Calculated properties

scalar-relativistic MP2 predicts that the isolated neutral Xe–W diatomic system (lowest-energy electronic solution found, head-on encounter, energy as ECM) (remark: not checked against measurements; lacks spin-orbit coupling, which matters here) has a distance of closest approach (at 1 eV) of 2.455 Å, a distance of closest approach (at 10 eV) of 1.869 Å, a distance of closest approach (at 30 eV) of 1.594 Å and a distance of closest approach (at 100 eV) of 1.286 Å. scalar-relativistic LDA gives the isolated neutral Te–Tl diatomic system (lowest-energy electronic solution found, head-on encounter, energy as ECM) (remark: not checked against measurements; lacks spin-orbit coupling, which matters here) a distance of closest approach (at 1 eV) of 2.022 Å, a distance of closest approach (at 3 eV) of 1.942 Å, a distance of closest approach (at 10 eV) of 1.776 Å, a distance of closest approach (at 30 eV) of 1.558 Å and a distance of closest approach (at 100 eV) of 1.285 Å. scalar-relativistic LDA gives an isolated pair of neutral Zr and Rh atoms (lowest electronic state found, head-on collision, by centre-of-mass energy) (remark: not checked against measurements) a distance of closest approach (at 1000 eV) of 0.673 Å and a distance of closest approach (at 3000 eV) of 0.4773 Å. scalar-relativistic CCSD(T) gives an isolated pair of neutral Al and Kr atoms (lowest electronic state found, head-on collision, by centre-of-mass energy) (remark: not checked against measurements) a distance of closest approach (at 1 eV) of 2.370 Å, a distance of closest approach (at 3 eV) of 2.002 Å, a distance of closest approach (at 10 eV) of 1.639 Å, a distance of closest approach (at 30 eV) of 1.334 Å, a distance of closest approach (at 100 eV) of 0.994 Å and a distance of closest approach (at 300 eV) of 0.722 Å.